GaAs (F-43m), under a constant hydrostatic pressure of 4 GPa, in shear on (111) along [11-2], other stresses relaxed, stress and strain counted from the hydrostatic state
functional: r2SCAN
interatomic distance of the most elongated Ga-As neighbor pair at 38.5% applied shear strain: 2.488 angstrom